Density: calculated and measured

BaPdF4 (I4/mcm)
- calculated, DFT (PBE): 4.888 g/cm³
- calculated, hybrid DFT (HSE06): 5.05 g/cm³
- calculated, DFT (r2SCAN): 5.11 g/cm³
- expt.: 5.17 g/cm³ (KBrF4 type, pycnometry)
- expt.: 5.16 g/cm³ (KBrF4 type, X-ray)

chalcopyrite AgGaSe2
- calculated, DFT (PBE): 5.41 g/cm³
- calculated, DFT (PBEsol): 5.73 g/cm³
- calculated, hybrid DFT (HSE06): 5.54 g/cm³
- expt.: 5.84 g/cm³ (chalcopyrite, X-ray)
- expt.: 5.76 g/cm³
- expt.: 5.7 g/cm³ (chalcopyrite, 298 K)

Li2SnSe3·7H2O (P-1)
- calculated, r2SCAN+rVV10: 2.57 g/cm³
- expt.: 2.501 g/cm³ (triclinic, calculated from X-ray cell)

Magnéli phase V3O5 (P2/c)
- calculated, hybrid DFT (HSE06): 4.73 g/cm³
- calculated, r2SCAN+U: 4.69 g/cm³
- calculated, r2SCANh: 4.74 g/cm³
- expt.: 4.73 g/cm³
- expt.: 4.72 g/cm³ (low-temperature phase, 298 K, calculated from X-ray cell)
- expt.: 4.76 g/cm³ (Magnéli phase)

La4In5S13 (Pbam)
- calculated, DFT (r2SCAN): 4.91 g/cm³
- expt.: 4.99 g/cm³ (Nd4In5S13 type, X-ray density, X-ray diffraction)

Cs6K3GaSb4 (P63/mmc)
- calculated, r2SCAN+rVV10: 4.13 g/cm³
- expt.: 4.075 g/cm³ (hexagonal, calculated from X-ray cell)

NiCr2O4 (Fd-3m)
- calculated, DFT (PBE): 5.192 g/cm³
- calculated, DFT (r2SCAN): 5.27 g/cm³
- calculated, DFT (PBEsol): 5.425 g/cm³
- expt.: 5.27 g/cm³ (spinel)

Ce3Si2S8Cl (C2/c)
- calculated, DFT (r2SCAN): 3.83 g/cm³
- expt.: 3.904 g/cm³ (monoclinic, single crystal, X-ray density)

hexagonal K2MnF6
- calculated, DFT (r2SCAN): 3.19 g/cm³
- calculated, hybrid DFT (HSE06): 3.02 g/cm³
- calculated, DFT (PBE): 2.91 g/cm³
- expt.: 3.1 g/cm³ (hexagonal, X-ray diffraction)
- expt.: 2.93 g/cm³ (hexagonal, pycnometry)

Ni3Sn4 (C2/m)
- calculated, DFT (PBE): 8.415 g/cm³
- calculated, DFT (r2SCAN): 8.71 g/cm³
- calculated, DFT (PBEsol): 8.839 g/cm³
- expt.: 8.64 g/cm³
- expt.: 8.65 g/cm³ (298 K)

orthorhombic KNbO3
- calculated, DFT (PBE): 4.451 g/cm³
- calculated, DFT (PBEsol): 4.66 g/cm³
- calculated, DFT (r2SCAN): 4.59 g/cm³
- expt.: 4.64 g/cm³ (298 K)
- expt.: 4.59 g/cm³ (298 K)
- expt.: 4.621 g/cm³ (orthorhombic, single crystal)

hodgkinsonite (Zn2MnSiO4(OH)2)
- calculated, r2SCAN+U: 4.09 g/cm³
- expt.: 3.91 g/cm³ (hodgkinsonite)
- expt.: 4.07 g/cm³ (hodgkinsonite, calculated from X-ray cell)
- expt.: 3.95 g/cm³ (hodgkinsonite)